Computed values

At the DFT-LDA level, Ga substituting for Si (next to 3 Ni and 6 Pd) in PdNiSi (P31m) (1 in 9) shows a substitution energy E_sub of 0.49 eV.
At the r²SCAN+D3(BJ) level, a P-on-S substitution in 1T-tantalum disulfide (sublattice concentration 1/18) shows a substitution energy E_sub of 1.43 eV.
According to DFT-LDA, a Ga-on-Si substitution in TaSiC₂ (P3m1, No. 156) (sublattice concentration 1/9) (remark: doubtful: it includes the strain energy of another functional's geometry) has a substitution energy E_sub of 0.85 eV.
According to DFT (PBE), an Ag-on-Cd substitution in ordered Cd₀.₁₂₅Zn₀.₈₇₅S (P3m1, No. 156) (sublattice concentration 1/4) has a substitution energy E_sub of 1.64 eV.